DFT results

When Ca2CuAgCoO2S2 (I-4m2) is calculated with MACE-MPA-0 (machine-learned potential) (remark: doubtful: it relaxed to a cell whose proportions differ from the given one's by over 8%), the ΔE_mix vs. I4/mmm Ca2Cu2CoO2S2 and I4/mmm Ca2Ag2CoO2S2 is 19.66 meV/atom.